Computed values

OH/H$_2$O-terminated AlN(0001) (3:1 ratio, all surface Al atoms capped), band of the O-H stretch of hydrogen-bonded OH2 bonded to Al (the 4th highest in wavenumber of 6 such; one mode per cell), cell area 1.0 nm² / r2SCAN+rVV10 (remark: the slab has an unscreened polarization field; noisy force constants; rough for a hydrogen-bonded group) / fundamental frequency in the Morse oscillator model: 2461 cm^-1
hydroxylated monoclinic HfO2(-111), with 2.3 terminal OH and 2.3 bridging OH per nm², band of the O-H stretch of hydrogen-bonded OH bonded to two Hf (one mode per cell) at the reacting site after the step O-H* + HfBr4 → O-HfBr3* + HBr, 1.3 nm² cell / r2SCAN+rVV10 (remark: such values missed their lab check in r2SCAN+rVV10; the product may have lower forms; rough for a hydrogen-bonded group) / fundamental frequency in the Morse oscillator model: 2749 cm^-1
amorphous SiO$_2$ with 4.1 OH/nm², band of the O-H stretch of hydrogen-bonded OH bonded to Si (one mode per cell) at the reacting site before the step O-H* + O-HfCl3* → (O)2HfCl2* + HCl (earlier: HfCl4 binds at O-H and loses Cl as HCl), cell area 1.5 nm² / r2SCAN+rVV10 (remark: such values missed their lab check in r2SCAN+rVV10; one small patch, and a learned potential made the glass; rough for a hydrogen-bonded group) / fundamental frequency in the Morse oscillator model: 3293 cm^-1
(0001)-oriented β-Si$_3$N$_4$ with 6.0 NH$_2$ and 6.0 NH surface species per nm², band of the antisymmetric N-H stretch of hydrogen-bonded NH2 bonded to Si (one mode per cell) at the reacting site before the step N-MoCl4* + NH3 → N-MoCl3(NH2)* + HCl (earlier: MoCl5 binds at N-H and loses Cl as HCl; one surface proton had also moved), cell area 1.5 nm² / r2SCAN+rVV10 (remark: such values missed their lab check in r2SCAN+rVV10; rough for a hydrogen-bonded group) / fundamental frequency in the Morse oscillator model: 3395 cm^-1
hydroxyl-covered (0001) face of alpha-Al$_2$O$_3$ with 15.3 bridged OH groups/nm², band of the O-H stretch of hydrogen-bonded OH bonded to two Al (the higher in wavenumber of 2 such; one mode per cell) at the reacting site after the step O-H* + Hf(OMe)4 → O-Hf(OMe)3* + MeOH, cell area 1.4 nm² / r2SCAN+rVV10 (remark: such values missed their lab check in r2SCAN+rVV10; the product may have lower forms; rough for a hydrogen-bonded group) / fundamental frequency in the Morse oscillator model: 3207 cm^-1
GaN(10-10), with one NH2 on each top Ga and one H on each top N, band of the symmetric N-H stretch of weakly hydrogen-bonded NH2 bonded to Ga (6 modes per cell), 1.0 nm² cell / r2SCAN+rVV10 (remark: rough for a hydrogen-bonded group) / fundamental frequency in the Morse oscillator model: 3222 cm^-1